| Compound | Symmetry | Functional | Resistivity–mean free path product in the basal plane [10⁻¹⁶ Ω m²] | ρλ product along [001] [10⁻¹⁶ Ω m²] |
|---|---|---|---|---|
| LaGe2 | R-3m, #166 | DFT (PBEsol) | 13.82 | 24.56 |
| ScRhPtSn | I-4m2 | r2SCAN meta-GGA | 45.76 | 18.95 |